First-principles data

According to r2SCAN meta-GGA, the (101) surface of Cs3Au3Bi2 in P21/m (remark: perhaps lowered by a distortion) has a surface energy of 0.18 J/m².